Simulation summary

compound  symmetry  theory  shear modulus [GPa]  Young modulus [GPa]
P$_2$Rh$_3$  P-4m2  LDA  77  209
Rb2W2O7  P21/c  r²SCAN  33  82
YTa2Os3  P4/mmm  r²SCAN  107  275
Ca$_4$MgSn$_3$  I4/mcm  r2SCAN+rVV10  21  53
HgPdSm  P-62m  r2SCAN+rVV10  28  78
GeSc$_4$Se$_3$  Pm-3m  r²SCAN  56  139
Tc$_2$ZnZr$_3$  P4/mmm  r²SCAN  60  158
Ge$_4$ScZr  Pmmn  r²SCAN  72  175
Tc2Co  Cmcm  r²SCAN  117  305
Pt$_3$SiSr$_3$  Pmmn  r²SCAN  18  47
C$_2$In$_2$Nb$_3$Zr  P3m1  r²SCAN  100  248
Li2RhGa  F-43m  r²SCAN  39  102
SrTi2As2O  P4/mmm  GGA-PBEsol  32  86
MgHgCd2S4  I-42m  r²SCAN  17  47
Cu$_2$PtSc$_3$  P-3m1  r²SCAN  44  117
AlO$_9$V$_3$  C2/c  r2SCAN+U  35  85
CuPtF6  P-1  r²SCAN  18  48
CuMn$_2$O$_6$  P-31m  r²SCAN  79  208
As$_2$Li$_8$Te  R-3m  r²SCAN  28  65
aluminum fluoride oxide  Pnma  r2SCAN+rVV10  69  170
Cu$_8$Fe$_2$O$_{21}$P$_4$  C2/m  r2SCAN+U  54  140
Fe2P-type dimanganese phosphide  -  r²SCAN  87  207
Cd$_2$Cl$_7$Na$_3$  Cmc2$_1$  r²SCAN  11  29
CaTi4O9  P4/n  r2SCAN+rVV10  43  96
Mg$_4$SSe$_2$Te  P-4m2  r2SCAN+rVV10  16  44
CuV$_2$  Immm  r²SCAN  66  172
CdIn$_5$S$_8$  F-43m  r²SCAN  15  42
Rh$_2$V$_3$  I4/mmm  r²SCAN  68  185
calcium carbodiimide  R-3m  r²SCAN  19  53
Al$_{10}$CaIr$_2$  Cmcm  r²SCAN  83  203
Sc6CoRu5  Immm  r²SCAN  57  150
Ni6O7  P-1  r²SCAN  89  229